Simulation summary

At the MACE-MPA-0 (machine-learned potential) level, BiSbSe3 (space group Cm, #8) shows a Hill shear modulus of 8.76 GPa, an E_VRH of 22.49 GPa, a highest Gamma-point phonon wavenumber of the calculated cell of 202.8 cm⁻¹, a total energy with respect to the P21/m-ordered phase of -3.295 meV/atom, a Poisson's ratio (Hill) of 0.284 and a speed of sound (longitudinal, polycrystalline) of 2.215 km s⁻¹. According to AM05, Rb2CdZnF6 (space group Fm-3m, #225) has a Hill shear modulus of 28.82 GPa, an E_VRH of 75.42 GPa, a single-crystal elastic constant C11 of 114.0 GPa, a single-crystal elastic constant C12 of 41.46 GPa and a single-crystal elastic constant C44 of 24.70 GPa. According to PET-MAD-S 1.6 (machine-learned potential), SrPbF6 (space group R-3, #148) has a Hill shear modulus of 20.40 GPa, an E_VRH of 53.73 GPa, a single-crystal elastic constant C11 of 83.15 GPa, a single-crystal elastic constant C12 of 34.70 GPa, a single-crystal elastic constant C13 of 20.23 GPa and a single-crystal elastic constant C33 of 127.1 GPa. According to PET-OMat-S (machine-learned potential), RuCuC5N6O (space group I4mm, #107) has a Hill shear modulus of 14.17 GPa, an E_VRH of 37.59 GPa, a single-crystal elastic constant C11 of 90.40 GPa, a single-crystal elastic constant C12 of 76.12 GPa, a single-crystal elastic constant C13 of 5.60 GPa and a single-crystal elastic constant C33 of 38.32 GPa. According to PET-OMat-S (machine-learned potential), ZrVNi2Si4 (space group P4mm, #99) has a Hill shear modulus of 87.17 GPa, an E_VRH of 218.0 GPa, a single-crystal elastic constant C11 of 245.8 GPa, a single-crystal elastic constant C12 of 119.2 GPa, a single-crystal elastic constant C13 of 99.71 GPa and a single-crystal elastic constant C33 of 194.0 GPa. At the SevenNet-l3i5 (machine-learned potential) level, Nb2Mo5 (space group I4/mmm, #139) shows a Hill shear modulus of 36.61 GPa, an E_VRH of 104.1 GPa, a single-crystal elastic constant C11 of 297.4 GPa, a single-crystal elastic constant C12 of 185.0 GPa, a single-crystal elastic constant C13 of 182.5 GPa and a single-crystal elastic constant C33 of 284.6 GPa. According to SevenNet-l3i5 (machine-learned potential), K2PdF3I (space group Amm2, #38) has a Hill shear modulus of 7.57 GPa, an E_VRH of 20.00 GPa, a Poisson's ratio (Hill) of 0.321, a speed of sound (longitudinal, polycrystalline) of 2.689 km s⁻¹, a transverse sound velocity v_t of the polycrystalline aggregate of 1.382 km s⁻¹ and a Debye characteristic temperature from elastic data of 164.3 K. According to MACE-MPA-0 (machine-learned potential), PtRh3Al4 (space group Im-3m) (remark: doubtful: the cell is unstable against strain in DFT) has a Hill shear modulus of 67.66 GPa, an E_VRH of 181.9 GPa, a single-crystal elastic constant C11 of 244.8 GPa, a single-crystal elastic constant C12 of 170.0 GPa, a single-crystal elastic constant C44 of 100.5 GPa and a Poisson's ratio (Hill) of 0.344.